Simulation summary

At the DFT-r2SCAN level, orthorhombic barium indium oxide Ba<sub>4</sub>In<sub>6</sub>O<sub>13</sub> (Iba2, orthorhombic) shows a rms displacement at 298 K (Ba, a) of 0.094 Å, a rms displacement at 298 K (Ba, b) of 0.079 Å, a rms displacement at 298 K (Ba, c) of 0.087 Å, a rms displacement at 298 K (In, a) of 0.073 Å, a rms displacement at 298 K (In, b) of 0.080 Å and a rms displacement at 298 K (In, c) of 0.072 Å.

At the DFT-r2SCAN level, triclinic lanthanum yttrium oxide La<sub>3</sub>Y<sub>5</sub>O<sub>12</sub> (P1, triclinic) (remark: signs depend on the cell's orientation) shows a Pockels coefficient (r11) of 0.40 pm/V, a Pockels coefficient (r43) of -0.32 pm/V, a Pockels coefficient (r22) of 0.31 pm/V, a Pockels coefficient (r32) of -0.22 pm/V, a Pockels coefficient (r13) of 0.18 pm/V and a Pockels coefficient (r53) of -0.18 pm/V.